compound & space group & system & theory & remark & result & experiment \\
\hline
Au$_5$Si & P$\bar{6}$2m & - & WC & - & V/N 17.0 Å³ per atom & - \\
Zn$_2$LaAs$_2$ & P$\bar{3}$m1 & - & r²SCAN+SOC & - & formation energy from the elements -0.81 eV/atom & - \\
AgCuF$_6$ & P312 & - & HSE06 & - & calculated E$_g$ 2.25 eV & - \\
CaSbO$_2$Cl & P2$_1$/m & (001) in-plane biaxial strain of +2% & evGW@r²SCAN & - & calculated E$_g$ 5.68 eV & - \\
SnPb2CGe2 & I-4m2 & +5.4% shear strain between [001] and [110] & MACE-MPA-0 (machine-learned potential) & - & strain energy 6.344 meV atom⁻¹; shearing stress 1.433 GPa & - \\
Mg2SiS4 & Fd-3m & - & BEEF-vdW & - & formation energy from the elements -1.09 eV/atom & - \\
Li2Zn2AsP & Cm & -1.2% uniaxial strain along [100] & r2SCAN & - & longest Zn–neighbour distance in the first coordination sphere 3.048 Å; average transverse strain 0.221 % & - \\
titanium(I) fluoride (TiF) & R$\bar{3}$m & external pressure of 1.5 GPa & r²SCAN+D3(BJ) & - & near-Fermi-level density of states (DOS, window half-width ≈ 0.2 eV) 0.319 states/eV per atom; average v$_F$ 1.618 10⁵ m/s & - \\
ZrPt$_2$Se$_6$ & P$\bar{3}$m1 & - & HSE06+D3(BJ) & - & bulk modulus K 60 GPa & - \\
hcp metallic silver & P6$_3$/mmc & (11$\bar{2}$0) in-plane biaxial strain of +1% & HSE06 & - & calculated E$_g$ 0.00 eV & unstrained Ag (phase not stated): band gap 0 eV (a metal, no gap) \\
BaSr3O4 & Pm-3m & - & HSE06 & - & a-axis length 5.264 Å; D$_{calc}$ 5.286 g cm⁻³; average distance from each atom to its closest neighbor 2.632 Å; shortest Sr–neighbor distance in the first coordination shell 2.632 Å; longest Sr–neighbour distance in the first coordination sphere 2.632 Å & - \\
Zn$_2$NiCu & P4/mmm & - & HSEsol & - & near-Fermi-level density of states (DOS, window half-width ≈ 0.2 eV) 0.295 states/eV per atom; average v$_F$ 8.055 10⁵ m/s & - \\
CaAg$_2$SnSe$_4$ & I$\bar{4}$ & - & r2SCAN & - & formation energy from the elements -0.73 eV/atom & - \\
Ca$_2$RhPdGa & Imm2 & - & PBEsol & - & formation energy from the elements -0.68 eV/atom & - \\
ordered Cd$_{0.6}$Hg$_{0.4}$S$_{0.8}$Te$_{0.2}$ & Imm2 & (100) in-plane biaxial strain of +1.5% & Stillinger-Weber (force field) & without LO-TO splitting & top zone-centre optical mode 366 cm⁻¹ & - \\
V2S3Te & P3m1 & - & r²SCAN+rVV10+SOC & - & near-Fermi-level density of states (DOS, window half-width ≈ 0.2 eV) 0.503 states/eV per atom; maximum site-projected spin moment 1.418 μB; maximum absolute m$_{orb}$ over all atomic sites 0.026 μB & - \\
ScZn$_5$ & F$\bar{4}$3m & in the unit cell of ScCu$_5$ & HSE06 & - & calculated E$_g$ 0.00 eV & - \\
RuAuZn$_2$ & Fm$\bar{3}$m & - & r2SCAN & - & near-Fermi-level density of states (DOS, window half-width ≈ 0.2 eV) 0.373 states/eV per atom; average v$_F$ 5.730 10⁵ m/s; isotropically averaged Drude plasma energy 5.199 eV; mean ρ$_0$ × λ over crystal directions 12.36 10⁻¹⁶ Ω m² & - \\
BaAuSi3 & I4mm & - & OFR2 & - & near-Fermi-level density of states (DOS, window half-width ≈ 0.2 eV) 0.243 states/eV per atom & - \\
SrCaAuAs & F$\bar{4}$3m & - & LDA & - & wavenumber of the lowest-lying optical phonon at the Brillouin zone centre (negative if imaginary) 66.61 cm⁻¹ & - \\
rubidium aluminate (RbAlO$_2$) & I$\bar{4}$2d & - & SCAN & - & conduction-band effective mass 0.39 m_e & - \\
lautite (CuAsS) & Pnma & - & PBEsol & - & near-Fermi-level density of states (DOS, window half-width ≈ 0.4 eV) 0.105 states/eV per atom; G$_{Hill}$ 31.33 GPa; VRH-averaged elastic modulus E 83.04 GPa; isotropic Poisson ratio (VRH) 0.325; longitudinal wave velocity of the polycrystalline aggregate 4.926 km/s; shear sound speed (polycrystalline) 2.507 km/s & - \\
ordered Al$_{0.5}$Ga$_{0.5}$ & Cm & - & LDA & - & V/N 21.7 Å³ per atom & - \\
Cs$_2$HgClBr$_3$ & Immm & - & mBEEF & - & V/N 40.2 Å³ per atom & - \\
NbVW2 & Fm-3m & - & PET-OMAD-S (machine-learned potential) & - & bulk modulus K 225 GPa & - \\
Cs$_3$Bi$_3$SeS$_5$ & Cm & - & r2SCAN & - & highest phonon frequency at q = 0 for the cell used in the calculation 241.3 cm⁻¹; CsBiSe$_2$–CsBiS$_2$ mixing energy (R3m endmembers as reference) 1.715 meV atom⁻¹ & - \\
BiInSb$_2$S$_6$ & Cm & - & r²SCAN+D3(BJ) & - & hole effective mass (harmonic mean over directions) 0.736 m_e & - \\
In$_4$Al$_3$P$_6$Sb & Cm & shear strain of +4.5% between the [001] and [010] directions & r2SCAN & - & strain energy 7.190 meV atom⁻¹; shearing stress 2.090 GPa & - \\
ZrTa3B4 & Pmm2 & - & r2SCAN & - & V/N 11.8 Å³ per atom & - \\
SrGaAlS$_4$ & P4/nbm & - & HSE06 & - & bulk modulus K 36 GPa & - \\
CoCu$_5$ & Cmmm & - & r²SCAN+SOC & - & near-Fermi-level density of states (DOS, window half-width ≈ 0.2 eV) 0.346 states/eV per atom; maximum site-projected spin moment 1.822 μB; maximum absolute m$_{orb}$ over all atomic sites 0.071 μB & - \\
CoPd$_2$In$_2$ & P3m1 & - & PBEsol & - & net spin moment 0.24 Bohr magnetons per atom & - \\